DFT results

crystal; space group; system; functional; remark; EA [eV]; measured
CdZn3O4; P3m1; (11-20) surface, 8.4 Å film; r2SCAN+D3(BJ); -; 4.75; -
GeBiInSe4; -; free-standing 2D crystal; DFT (r2SCAN); -; 4.97; -
rutile HfO2(100) surface; P4_2/mnm, no. 136; 7.3 Å thick layer; DFT-PBE; -; 3.75; HfO2 (phase not stated): electron affinity 2.7 eV
α-Ga2O3(0001) surface; R-3c, no. 167; 13.4 Å thick layer; DFT-PBE; -; 4.19; Ga2O3 (β): electron affinity 4 eV (bulk)
Sc3In2N5; Immm; (010) surface, 9.1 Å film; rev-vdW-DF2; -; 2.99; -
Hf3SeS5; P31m, no. 157; free-standing 2D crystal, number of layers: 2; PBE+D3(BJ); -; 5.15; -
NaLiS2(010) surface; C2/m, no. 12; 9.2 Å thick layer; HSE06@PBE; -; 3.15; -
cubic ScN(001) surface; -; 13.6 Å thick layer; DFT (r2SCAN); -; 3.38; -
SrSnS3(010) surface; Pnma, no. 62; 7.7 Å thick layer; DFT-PBE; -; 4.36; -
Ca4P2O(100) surface; I4/mmm, no. 139; 11.1 Å thick layer; DFT-PBEsol; -; 2.73; -
PbSnS2; P2_1/m, no. 11; free-standing 2D crystal, 1-layer-thick film; DFT (LDA); doubtful; 3.74; -
AlB2P3(11-20) surface; P3m1, no. 156; 3.4 Å thick layer; DFT (r2SCAN); -; 4.07; -
zinc-blende AlP; F-43m; (110) surface, 17.4 Å film; HSE03; -; 4.36; -
Ta2O5(110) surface; Cmmm, no. 65; 14.9 Å thick layer; DFT (r2SCAN); -; 4.06; Ta2O5 (phase not stated): electron affinity 3.2 eV
InAl2BSb4; R3m; (11-20) surface, 10.5 Å film; DFT (LDA); -; 4.43; -
cubic CdSe(110) surface; F-43m, no. 216; 12.9 Å thick layer; PBE+D3(BJ); -; 4.45; CdSe (wurtzite, P63mc): electron affinity 4.95 eV (300 K)
Al2PAs; R3m; (11-20) surface, 7.9 Å film; PBE+D3(BJ); -; 4.27; -
ZnSnI2Br4; -; sheet; DFT-PBEsol; -; 5.04; -
LaSi2NbO8(100) surface; I-4m2, no. 119; 3.5 Å thick layer; DFT-PBE; -; 5.39; -
Ga3Al2Sb5(11-20) surface; R3m, no. 160; 8.7 Å thick layer; DFT-PBE; -; 4.04; -
Si(111) surface; -; film thickness: 9.4 Å, termination: H; rSCAN; -; 3.67; -
InN; F-43m; (110) surface, 7.1 Å film; DFT-PBEsol; -; 4.71; InN (P63mc): electron affinity 5.8 eV (approximate value)
TiSiC2; R3m; (11-20) surface, 7.9 Å film; DFT (LDA); -; 3.60; -
antifluorite Li2Te; Fm-3m; (111) surface, 11.3 Å film; r2SCAN+D3(BJ); -; 1.50; -